formula; symmetry; case; theory; result
Zr₂TiZn₃ (101) surface; P4/mmm; slab thickness = 12.2 Å; DFT (r2SCAN); density of states within about 0.2 eV of the Fermi level 0.870 states/eV per atom
Sr₃GaO; Pm3̄m; -; HISS; density of states within about 0.4 eV of the Fermi level 0.538 states/eV per atom